We ran r2SCAN+rVV10 on one H2O molecule in amorphous Si40O70 (SiOₓ, x = 1.75) (at one cell's bottleneck, in a ring of 8 Si and 7 O atoms, centred 2.43 Å from the nearest atom of the undisturbed glass, closest contact H to O 1.85 Å, at the transition state) (remark: the glass is a bond-switching model) and found that its q_Bader(molecule) is -0.01 e, its maximum intramolecular bond length d_max is 0.968 Å, its largest single-atom displacement of the glass network is 0.28 Å and its glass-network distortion energy ΔE_dist is 0.18 eV. When Al2O3 in R-3c (corundum-type structure, in tension along [10-1-1], other stresses relaxed) is calculated with r²SCAN, the energy relative to the unstrained structure at 11.2% tensile strain is 83.0 meV per atom and the energy relative to the unstrained structure at 12.5% tensile strain is 95.5 meV per atom. When interstitial O near the a-HfO2/a-In3GaZn2O8 interface (2.8 Å into the amorphous HfO2 from interface 1, bonded to 3 Hf + 1 O at charge +2, bonded to 3 Hf at charge -2) is calculated with TASK (remark: one site in one model; one charge is only metastable; the defect moves or rebonds away from this site; the same calculation in HSE06 missed its lab check), the thermodynamic transition level ε(+2/0) relative to the valence band maximum of amorphous In3GaZn2O8 is -1.33 eV. When MgO(100) from a bare start, with 0.7 O per nm² substituted, each by 2 F (1.41 nm² cell) is calculated with rev-vdW-DF2//r2SCAN+rVV10, the shift of the vacuum level from the unmodified surface, relative to the potential deep in the slab is 0.40 eV. When the reaction CuO(hfac)* → Cu(hfac)* + O* on Cu(111) (hfac: hexafluoroacetylacetonate) is calculated with harmonic transition-state theory on rev-vdW-DF2 (remark: this method missed its lab check on barriers), the log10 k_f(200 °C) in s⁻¹ is 8.1, the log10 k_f(300 °C) in s⁻¹ is 8.8, the log10 k_f(400 °C) in s⁻¹ is 9.4 and the base-10 logarithm of the per-site reverse rate constant in s⁻¹ at 300 °C and unit coverages is 10.2. When InGaZnO4 (R3m) with F on 6.25% of the O sites (3.1×10²¹ cm⁻³) (crystal with Ga and Zn in separate layers, periodic array of neutral dopants, site beside 1 Ga and 3 Zn, at the undoped r2SCAN lattice, site symmetry 3m, no spin-orbit coupling) is calculated with LAK on r2SCAN geometries (remark: the same calculation in HSE06 missed its lab check; another form is close in energy, and other methods may prefer it), the Fermi level position above the VBM is 4.022 eV, the energy upshift ΔE of the fundamental absorption edge is 2.049 eV, the electron optical mass is 0.646 mₑ and the bare plasma frequency ω_p is 2.56 eV. When the N-Zn pair (N_O–Zn_Sn) in cassiterite (SnO2) (charge +3, atom: O with 1 N at 1.28 Å and 2 Sn at 2.35 to 2.40 Å, 1.3 Å from the defect) is calculated with PBEsol ΔSCF on r2SCAN geometries (remark: such values missed their lab check; less sure, as charge may have moved towards the hole), the O 1s XPS chemical shift relative to the defect-free host is 3.48 eV. We ran rev-vdW-DF2 with spin-orbit coupling on the H-MoSTe/WSe2 heterobilayer with AbA BaB stacking (top layer Te-Mo-S from the bottom up) (sites lettered from the bottom, anions in capitals, strained to a common lattice) (remark: not checked against measurements) and found that its valence band edge E_v relative to the upper vacuum level (at fractional position 0.06 along the line from Γ to K) is -6.145 eV, its projected weight of the highest-energy valence band state on layer 1 from the bottom is 2 %, its projected weight of the highest-energy valence band state on layer 2 from the bottom is 98 %, its conduction band edge E_c at 0.56 of the Γ–K distance from the zone center, relative to the vacuum level on the upper side is -5.321 eV, its layer 1 contribution to the CBM (layers counted from the bottom) is 62 % and its layer 2 contribution to the CBM (layers counted from the bottom) is 38 %.